Calculated properties

transition-state theory on optB88-vdW//r²SCAN+rVV10 predicts that the reaction O-H* + HfCpCl3 → O-HfCl3* + CpH (HfCpCl3 = trichloro(cyclopentadienyl)hafnium) at a full inhibitor layer of bis(dimethylamino)dimethylsilane (bound by SiMe2(NMe2)2 + H* → SiC4H12N* + C2H7N; 2.1 per nm²) on amorphous SiO2 with 4.1 OH per nm² (1.45 nm² cell, gas at 10 Pa) (remark: not checked against measurements; an unconfirmed saddle; one patch of a glass that a learned potential made; the separated products may be too high; the slab has a lower form; with estimated vibrations) has a log10 of the net rate per site in s⁻¹, ignoring competing reactions (150 °C) of -15.7, a log10 of the net rate per site in s⁻¹, ignoring competing reactions (250 °C) of -13.2 and a log10 of the net rate per site in s⁻¹, ignoring competing reactions (350 °C) of -11.5.